Simulation summary

formula  method  Hirshfeld charge at the Al center of the product [e]  Hirshfeld charge at the Ge center of the product [e]
the gas-phase insertion Al(CH3CH(CH3)O)(CH3)2 + GeH2 → Al(CH3CH(CH3)O)(GeH2CH3)(CH3)  ωB97X-D3(BJ)  0.52  0.12